First-principles data

| Crystal | Space group | Case | Theory | Remark | top zone-centre optical mode [cm-1] |
|---|---|---|---|---|---|
| PdB | P3̄m1 | - | r2SCAN | without LO-TO splitting | 618 |
| W4STe7 | P3m1 | - | r2SCAN+rVV10 | without LO-TO splitting | 372 |
| Cs3TeO4H | P-43m | - | PBEsol | without LO-TO splitting | 753 |
| Zn₂C | P3̄m1 | - | PET-MAD-S 1.6 (machine-learned potential) | without LO-TO splitting | 459 |
| C2H3AgClN | P21/m | at 4.5 GPa | r2SCAN+D3(BJ) | without LO-TO splitting | 3141 |
| In3GaSeS3 | Pm | -2% biaxial strain in the (001) plane | PET-OMat-S (machine-learned potential) | without LO-TO splitting | 327 |
| Lu₂AsBi | R3̄m | - | r2SCAN | without LO-TO splitting | 167 |
| B₄PAs₂Sb | Pmm2 | - | PBEsol | without LO-TO splitting | 756 |